alpha-YC$_2$, B atom occupying a C lattice site, site fraction 1/16 | HSE06 | density of states within about 0.4 eV of the Fermi level: 0.220 states/eV per atom
(110)-oriented monoclinic TaNb$_2$Al$_9$ surface [C2/m], 10.5 Å slab | GGA-PBEsol | density of states within about 0.2 eV of the Fermi level: 0.406 states/eV per atom
trigonal Y$_9$In$_3$O$_2$ [P$\bar{3}$m1], Cd atom occupying an In lattice site (site 1 of 2), site fraction 1/6 | GGA-PBEsol | density of states within about 0.4 eV of the Fermi level: 0.756 states/eV per atom
(010)-oriented monoclinic CdHg$_4$S$_5$ surface [Cm], 6.2 Å slab | HSE06 | ionization potential: 6.1 eV
orthorhombic TaIr [Pmma], W atom occupying an Ir lattice site (site 1 of 2), site fraction 1/12 | MS-PBEl (remark: doubtful: it includes the strain energy of another functional's geometry) | substitution energy: 1.9 eV
Ta3Nb4CN6 [P3m1] | GGA-PBEsol | bulk modulus: 339 GPa
Y3Se2S2 [C2/m] | MACE-MPA-0 (machine-learned potential) | lowest optical phonon at the zone centre (negative if imaginary): 75.61 cm⁻¹
rhombohedral CsAcSSe [R3m] | GGA-PBEsol (remark: without LO-TO splitting) | top optical phonon: 200 cm⁻¹
tetragonal BaLa$_2$O$_2$ [I4/mmm] | r²SCAN | energy of formation: -2.5 eV per atom
(11$\bar{2}$0)-oriented C40 NbSi$_2$ surface [P6$_4$22], 6.4 Å slab | r2SCAN+SOC (remark: doubtful) | density of states within about 0.2 eV of the Fermi level: 0.420 states/eV per atom
cubic Cu$_6$InO$_8$Cl [Fm$\bar{3}$m], neutral H interstitial, 32-atom supercell | r²SCAN | largest shift of a host atom: 0.224 Å
rhombohedral GeSb$_2$Te$_4$ [R3m], W atom occupying a Sb lattice site (site 2 of 2), site fraction 1/8 | rVV10 | net spin moment of the cell: 3 μB | largest spin moment on one atom: 1.735 μB